First-principles data

At the r2SCAN level, CaPdCu$_{2}$Ga$_{4}$ (R$\bar{3}$m) shows a DOS at E$_{F}$ of 0.31 per eV per atom.